Simulation summary

When gaseous CCl⁻ (triplet, anion of: chloromethylidyne radical) is calculated with B2GP-PLYP-D3(BJ)//ωB97X-D3(BJ) (remark: the singlet is spin-contaminated, so the true gap is probably about twice this), the S–T gap E<sub>singlet</sub> − E<sub>triplet</sub> (without ZPVE) is 0.40 eV.
When gaseous Pt(OH)2 (name: dihydroxoplatinum) is calculated with r²SCAN-D4//ωB97X-D3(BJ) (remark: the singlet is spin-contaminated, so the true gap may differ much; a ground state's spin is unsure), the S–T gap E<sub>singlet</sub> − E<sub>triplet</sub> (without ZPVE) is 0.01 eV.
We ran ωB97M-V//ωB97X-D3(BJ) on gaseous PtBr⁺ (triplet, cation of: platinum monobromide) (remark: the singlet is spin-contaminated, so the true gap is probably about twice this) and found that its S–T gap E<sub>singlet</sub> − E<sub>triplet</sub> (without ZPVE) is 0.12 eV.
When gaseous FeCpCl(CO) (name: carbonylchloro(cyclopentadienyl)iron) is calculated with r²SCAN-D4//ωB97X-D3(BJ) (remark: the singlet is spin-contaminated, so the true gap may differ much; a ground state's spin is unsure), the S–T gap E<sub>singlet</sub> − E<sub>triplet</sub> (without ZPVE) is 0.08 eV.
When gaseous Ge(vinyl)⁻ (triplet, anion of: vinylgermanium) is calculated with r²SCAN-D4//ωB97X-D3(BJ) (remark: the singlet is spin-contaminated, so the true gap is probably about twice this), the S–T gap E<sub>singlet</sub> − E<sub>triplet</sub> (without ZPVE) is 0.17 eV.
We ran ωB97M-V//ωB97X-D3(BJ) on gaseous V(OH)4⁻ (triplet, anion of: tetrahydroxovanadium) (remark: the singlet is spin-contaminated, so the true gap is probably about twice this) and found that its S–T gap E<sub>singlet</sub> − E<sub>triplet</sub> (without ZPVE) is 0.53 eV.
We ran PBE0-D3(BJ)//ωB97X-D3(BJ) on gaseous Mo(NtBu)(NMe2)⁺ (triplet, cation of: (tert-butylimido)(dimethylamido)molybdenum) (remark: the singlet is spin-contaminated, so the true gap may differ much; a ground state's spin is unsure) and found that its S–T gap E<sub>singlet</sub> − E<sub>triplet</sub> (without ZPVE) is 0.36 eV.
When gaseous Nb(NtBu)F (name: (tert-butylimido)fluoroniobium) is calculated with ωB97M-V//ωB97X-D3(BJ) (remark: the singlet is spin-contaminated, so the true gap is probably about twice this), the S–T gap E<sub>singlet</sub> − E<sub>triplet</sub> (without ZPVE) is 0.18 eV.
When gaseous RuOF3⁺ (triplet, cation of: trifluorooxoruthenium) is calculated with r²SCAN-D4//ωB97X-D3(BJ) (remark: the singlet is spin-contaminated, so the true gap is probably about twice this), the S–T gap E<sub>singlet</sub> − E<sub>triplet</sub> (without ZPVE) is 0.27 eV.
When gaseous Ta(OH) (name: hydroxotantalum) is calculated with r²SCAN-D4//ωB97X-D3(BJ) (remark: the singlet is spin-contaminated, so the true gap is probably about twice this), the S–T gap E<sub>singlet</sub> − E<sub>triplet</sub> (without ZPVE) is 0.02 eV.
We ran B2GP-PLYP-D3(BJ)//ωB97X-D3(BJ) on gaseous IrF5 (name: iridium pentafluoride) (remark: the singlet is spin-contaminated, so the true gap is probably about twice this) and found that its S–T gap E<sub>singlet</sub> − E<sub>triplet</sub> (without ZPVE) is 0.29 eV.
We ran r²SCAN-D4//ωB97X-D3(BJ) on gaseous Mo(NtBu)Cl⁻ (triplet, anion of: (tert-butylimido)chloromolybdenum) (remark: the singlet is spin-contaminated, so the true gap is probably about twice this) and found that its S–T gap E<sub>singlet</sub> − E<sub>triplet</sub> (without ZPVE) is 0.04 eV.
We ran ωB97M-V//ωB97X-D3(BJ) on gaseous Ru(PF3)2 (name: bis(trifluorophosphine)ruthenium) (remark: a ground state's spin is unsure) and found that its S–T gap E<sub>singlet</sub> − E<sub>triplet</sub> (without ZPVE) is 0.01 eV.
We ran PBE0-D3(BJ)//ωB97X-D3(BJ) on gaseous TiH2Cl⁺ (triplet, rearranged, cation of: chlorodihydridotitanium) (remark: the singlet is spin-contaminated, so the true gap is probably about twice this) and found that its S–T gap E<sub>singlet</sub> − E<sub>triplet</sub> (without ZPVE) is 0.40 eV.
When gaseous RuH2Cl2 (name: dichlorodihydridoruthenium) is calculated with ωB97M-V//ωB97X-D3(BJ) (remark: the singlet is spin-contaminated, so the true gap is probably about twice this), the S–T gap E<sub>singlet</sub> − E<sub>triplet</sub> (without ZPVE) is 0.33 eV.
We ran B2GP-PLYP-D3(BJ)//ωB97X-D3(BJ) on gaseous TaO⁺ (triplet, cation of: tantalum monoxide) (remark: the singlet is spin-contaminated, so the true gap is probably about twice this) and found that its S–T gap E<sub>singlet</sub> − E<sub>triplet</sub> (without ZPVE) is 0.16 eV.
When gaseous TiEtCl (name: chloro(ethyl)titanium) is calculated with PBE0-D3(BJ)//ωB97X-D3(BJ) (remark: the singlet is spin-contaminated, so the true gap is probably about twice this), the S–T gap E<sub>singlet</sub> − E<sub>triplet</sub> (without ZPVE) is 0.37 eV.
When gaseous Mo(NtBu)(OH)⁺ (triplet, cation of: (tert-butylimido)(hydroxo)molybdenum) is calculated with B2GP-PLYP-D3(BJ)//ωB97X-D3(BJ) (remark: the singlet is spin-contaminated, so the true gap is probably about twice this; spin-contaminated), the S–T gap E<sub>singlet</sub> − E<sub>triplet</sub> (without ZPVE) is 0.09 eV.
We ran r²SCAN-D4//ωB97X-D3(BJ) on gaseous RuF2(CO) (name: carbonyldifluororuthenium) (remark: the singlet is spin-contaminated, so the true gap may differ much) and found that its S–T gap E<sub>singlet</sub> − E<sub>triplet</sub> (without ZPVE) is 0.17 eV.
We ran ωB97M-V//ωB97X-D3(BJ) on gaseous Mo(NtBu)Me⁺ (triplet, cation of: (tert-butylimido)(methyl)molybdenum) (remark: the singlet is spin-contaminated, so the true gap is probably about twice this) and found that its S–T gap E<sub>singlet</sub> − E<sub>triplet</sub> (without ZPVE) is 0.37 eV.
We ran ωB97M-V//ωB97X-D3(BJ) on gaseous TiCpH2⁻ (triplet, anion of: (cyclopentadienyl)dihydridotitanium) (remark: the singlet is spin-contaminated, so the true gap is probably about twice this) and found that its S–T gap E<sub>singlet</sub> − E<sub>triplet</sub> (without ZPVE) is 0.32 eV.
We ran PBE0-D3(BJ)//ωB97X-D3(BJ) on gaseous NiCl2(NH3) (name: amminedichloronickel) (remark: the singlet is spin-contaminated, so the true gap may differ much) and found that its S–T gap E<sub>singlet</sub> − E<sub>triplet</sub> (without ZPVE) is 0.44 eV.
We ran r²SCAN-D4//ωB97X-D3(BJ) on gaseous Zr(SH)⁺ (triplet, cation of: (sulfanyl)zirconium) (remark: the singlet is spin-contaminated, so the true gap is probably about twice this) and found that its S–T gap E<sub>singlet</sub> − E<sub>triplet</sub> (without ZPVE) is 0.24 eV.
When gaseous RuH⁻ (triplet, anion of: ruthenium monohydride) is calculated with B2GP-PLYP-D3(BJ)//ωB97X-D3(BJ) (remark: the singlet is spin-contaminated, so the true gap is probably about twice this), the S–T gap E<sub>singlet</sub> − E<sub>triplet</sub> (without ZPVE) is 0.33 eV.
We ran B2GP-PLYP-D3(BJ)//ωB97X-D3(BJ) on gaseous Re(O)Me (name: methyloxorhenium) (remark: the singlet is spin-contaminated, so the true gap is probably about twice this) and found that its S–T gap E<sub>singlet</sub> − E<sub>triplet</sub> (without ZPVE) is 0.33 eV.
We ran B2GP-PLYP-D3(BJ)//ωB97X-D3(BJ) on gaseous Pd(OH)2 (name: dihydroxopalladium) (remark: the singlet is spin-contaminated, so the true gap is probably about twice this) and found that its S–T gap E<sub>singlet</sub> − E<sub>triplet</sub> (without ZPVE) is 0.16 eV.
When gaseous Mo(NtBu)2H⁻ (triplet, anion of: bis(tert-butylimido)hydridomolybdenum) is calculated with r²SCAN-D4//ωB97X-D3(BJ) (remark: the singlet is spin-contaminated, so the true gap may differ much; a ground state's spin is unsure), the S–T gap E<sub>singlet</sub> − E<sub>triplet</sub> (without ZPVE) is 0.09 eV.
When gaseous SeCl⁺ (triplet, cation of: selenium monochloride) is calculated with B2GP-PLYP-D3(BJ)//ωB97X-D3(BJ) (remark: the singlet is spin-contaminated, so the true gap is probably about twice this), the S–T gap E<sub>singlet</sub> − E<sub>triplet</sub> (without ZPVE) is 0.35 eV.
When gaseous Co(MeCp)(CO) (name: carbonyl(methylcyclopentadienyl)cobalt) is calculated with r²SCAN-D4//ωB97X-D3(BJ) (remark: the singlet is spin-contaminated, so the true gap is probably about twice this), the S–T gap E<sub>singlet</sub> − E<sub>triplet</sub> (without ZPVE) is 0.45 eV.
When gaseous HfI⁻ (triplet, anion of: hafnium monoiodide) is calculated with B2GP-PLYP-D3(BJ)//ωB97X-D3(BJ) (remark: the singlet is spin-contaminated, so the true gap is probably about twice this), the S–T gap E<sub>singlet</sub> − E<sub>triplet</sub> (without ZPVE) is 0.20 eV.
We ran r²SCAN-D4//ωB97X-D3(BJ) on gaseous Ni(OMe)2 (name: dimethoxonickel) (remark: the singlet is spin-contaminated, so the true gap is probably about twice this) and found that its S–T gap E<sub>singlet</sub> − E<sub>triplet</sub> (without ZPVE) is 0.42 eV.
When gaseous TiCp⁻ (triplet, anion of: (cyclopentadienyl)titanium) is calculated with r²SCAN-D4//ωB97X-D3(BJ) (remark: the singlet is spin-contaminated, so the true gap is probably about twice this; a ground state's spin is unsure; an electronic state is unsure), the S–T gap E<sub>singlet</sub> − E<sub>triplet</sub> (without ZPVE) is 0.31 eV.